Simulation summary

Compound  Symmetry  System  Functional  Remark  Result
IrO2  P42/mnm  B migration by the interstitial mechanism, in the fastest direction, along [001]  r2SCAN + harmonic transition-state theory  not checked against measurements; most of the impurity would be trapped at vacancies, so a measured diffusivity would be lower  common logarithm of the diffusion constant in m² s⁻¹ at 100 °C -27.0; common logarithm of the diffusion constant in m² s⁻¹ at 400 °C -17.7; common logarithm of the diffusion constant in m² s⁻¹ at 800 °C -13.3; apparent activation energy of the diffusion coefficient at 400 °C 1.55 eV; log10 of the diffusion pre-exponential factor D_0 (m²/s) at 400 °C -6.0
Al₃Ni₂  P-3m1  migration of the carbon interstitial, along the fastest diffusion direction, in the (001) plane  r2SCAN + harmonic transition-state theory  not checked against measurements  common logarithm of the diffusion constant in m² s⁻¹ at 800 °C -9.2; log10 of the diffusion pre-exponential factor D_0 (m²/s) at 400 °C -6.9